First-principles data

r2SCAN+rVV10 run on bare (10-10) face of GaN, F atom (in F5W; bonded to W, and to Ga of the surface) of the adsorbed product of the step WF6 → WF5* + F*, areal coverage of 1.01 per square nanometer (remark: the product may have lower forms) finished: bond length F-W = 2.00 Å, bond length F-Ga (to the surface) = 2.01 Å, height above the adsorbate-free surface's top heavy atom = 1.6 Å